## CCCO adsorbed on Ru(10-15)
rev-vdW-DF2 results
shortest interfacial C–Ru bond, adsorbate C to surface Ru: 2.00 Å
maximum C-C bond length within the adsorbate: 1.42 Å
C–O bond length in the adsorbate: 1.20 Å